- underdense amorphous InGaZnO4 of density 5.53 g/cm³, Ga atom (bonded to 4 O; 3.27 Å from the defect) at an O vacancy holding two H (charge 0; as two H on metals; the missing O was bonded to 2 In and 1 Zn; nearest metals In at 2.0 Å, Zn at 2.1 Å, In at 2.1 Å, Zn at 3.6 Å and Zn at 3.6 Å): r²SCAN (remark: such values missed their lab check; a learned potential made the glass) quadrupole coupling C_Q of ⁷¹Ga -21.0 MHz, field-gradient asymmetry η 0.89